DFT results

## Sr2CuO4 (I4/mmm), (001) surface, 12.4 Å film
PBE+D3(BJ) results
remark: doubtful: it includes the strain energy of another functional's geometry
surface energy per unit area: 0.79 J m⁻²

## hexagonal FePd (P63/mmc), (10-10) facet, film thickness 9.3 Å
MACE-MPA-0 (machine-learned potential) results
surface energy per unit area: 1.46 J m⁻²

## TaWMo (P3m1), (11-20) surface, 11.3 Å film
GGA-PBEsol results
remark: doubtful: it includes the strain energy of another functional's geometry
surface energy per unit area: 3.21 J m⁻²

## orthorhombic TaNbO5 (Pmn21), (100) facet, film thickness 5.8 Å
GGA-PBEsol results
surface energy per unit area: 0.73 J m⁻²